DFT results

hafnium diboride (HfB2) (space group P6/mmm, #191), Pt solute, chemical potentials bounded by the elemental phases or spontaneous vacancy formation, competing compounds not considered | RPBE on r²SCAN geometries (remark: the same calculation in r2SCAN missed its lab check; may not be converged with the cell's size; this route is in doubt) | equilibrium activation energy for diffusion by the Hf vacancy mechanism, relative to its most stable site (Hf-rich limit): 11.54 eV | equilibrium E_a for Hf-vacancy-assisted diffusion from the ground-state site, B-rich: 5.58 eV
hafnium carbide (HfC) (space group Fm-3m, #225), Au solute, chemical potentials bounded by the elemental phases or spontaneous vacancy formation, competing compounds not considered | PBEsol on r²SCAN geometries (remark: the same calculation in r2SCAN missed its lab check; this route is in doubt) | equilibrium activation energy for diffusion by the Hf vacancy mechanism, relative to its most stable site (Hf-rich limit): 12.92 eV | equilibrium E_a for Hf-vacancy-assisted diffusion from the ground-state site, C-rich: 9.27 eV